Calculated properties

crystal; symmetry; system; theory; remark; result
NiAs-type ScTe; -; -; MS1; doubtful; average electron speed at the Fermi level 3.275 10⁵ m/s
La2PdNiBi2; No. 187; in the unit cell of La2PdNiSb2; GGA-PBEsol; -; "avg. NN distance rNN 2.826 Å; ⟨d⟩ from the Bi site to its 3 NNs 2.595 Å"
Sr4CdS5; No. 87; -; HSE; -; "calculated density 3.963 g/cm³; avg. NN distance rNN 2.877 Å; length of lattice vector a 9.352 Å; c lattice constant 5.972 Å; ⟨d⟩ from the Cd site to its 6 NNs 2.881 Å"
Sc2S3; No. 70; biaxially strained by -1.2% in the (001) plane; r²SCAN; -; "hole conductivity effective mass (directional harmonic mean) 0.505 m_e; E_strained − E_unstrained 2.579 meV/atom; mean in-plane stress (negative in compression) -1.645 GPa"
Sn6Ge5Si5; P3m1; +1% biaxial strain in the (0001) plane; r²SCAN; -; "length of lattice vector a 4.234 Å; c lattice constant 27.47 Å; calculated density 4.733 g/cm³; avg. NN distance rNN 2.540 Å; min. Si–1NN distance 2.378 Å; maximum distance from Si to its first-shell neighbors 2.626 Å"
Hf3Ru4Zn; R-3m; +3% biaxial strain in the (0001) plane, other dimensions held; SevenNet-0 (machine-learned potential); -; "E_strained − E_unstrained 31.86 meV/atom; mean in-plane stress (negative in compression) 9.959 GPa"
HgPbMg2Te4; No. 12; -; SG4; -; mean atomic volume 27.8 Å³/atom
BaAg2SbSi; No. 107; -; GGA-PBEsol; -; N(E) within ~0.2 eV of EF 0.272 states/eV per atom